{"formula": "HfVCAs", "sg": "P-3m1", "xc": "r2SCAN", "average Bader charge of Hf [e]": 1.77, "average Bader charge of V [e]": 1.36, "average Bader charge of C [e]": -1.98, "average Bader charge of As [e]": -1.15}
{"formula": "trigonal HfV3Ga2N2", "sg": "P3m1", "xc": "r2SCAN", "average Bader charge of Hf [e]": 1.40, "average Bader charge of V [e]": 1.22, "average Bader charge of Ga [e]": -0.74, "average Bader charge of N [e]": -1.79}
{"formula": "monoclinic YSc2Au6", "sg": "C2/m", "xc": "r2SCAN", "average Bader charge of Y [e]": 1.80, "average Bader charge of Sc [e]": 1.69, "average Bader charge of Au [e]": -0.86}
{"formula": "triclinic C13HF9N2", "sg": "P-1", "xc": "r2SCAN+rVV10", "average Bader charge of C [e]": 0.54, "average Bader charge of H [e]": 0.53, "average Bader charge of N [e]": -0.78, "average Bader charge of F [e]": -0.66}
{"formula": "tetragonal Li2CoOF3", "sg": "P4_1", "xc": "r2SCAN+U", "average Bader charge of Li [e]": 0.91, "average Bader charge of Co [e]": 1.80, "average Bader charge of O [e]": -1.14, "average Bader charge of F [e]": -0.83}
{"formula": "monoclinic La4Ni2Hg3", "sg": "P2/m", "xc": "r2SCAN", "average Bader charge of La [e]": 1.31, "average Bader charge of Ni [e]": -0.95, "average Bader charge of Hg [e]": -1.11}
{"formula": "orthorhombic K3AlSb2", "sg": "Ibam", "xc": "r2SCAN+rVV10", "average Bader charge of K [e]": 0.75, "average Bader charge of Al [e]": 1.58, "average Bader charge of Sb [e]": -1.91}
{"formula": "orthorhombic BaAlSn2", "sg": "Cmcm", "xc": "r2SCAN", "average Bader charge of Ba [e]": 1.27, "average Bader charge of Al [e]": 0.87, "average Bader charge of Sn [e]": -1.07}
{"formula": "Cs2HgBiH", "sg": "P21/m", "xc": "r2SCAN+rVV10", "average Bader charge of Cs [e]": 0.72, "average Bader charge of Hg [e]": -0.24, "average Bader charge of Bi [e]": -0.76, "average Bader charge of H [e]": -0.44}
{"formula": "triclinic C30H30Er2N2O16", "sg": "P-1", "xc": "r2SCAN+rVV10", "average Bader charge of N [e]": -1.31, "average Bader charge of H [e]": 0.15, "average Bader charge of Er [e]": 2.30, "average Bader charge of C [e]": 0.46, "average Bader charge of O [e]": -1.28}
{"formula": "K2CoPt2S4", "sg": "C2/m", "xc": "r2SCAN", "average Bader charge of K [e]": 0.84, "average Bader charge of Co [e]": 0.67, "average Bader charge of Pt [e]": 0.08, "average Bader charge of S [e]": -0.63}
{"formula": "K2ICl", "sg": "R-3m", "xc": "r2SCAN+rVV10", "average Bader charge of K [e]": 0.84, "average Bader charge of I [e]": -0.81, "average Bader charge of Cl [e]": -0.86}